Computed values

We ran r2SCAN on tetragonal BaSc₃Os₂Ge (space group No. 129) and found that its surface energy of the lowest termination of the easiest face is 0.25 J/m² and its work function of the lowest termination of the easiest face is 1.75 eV.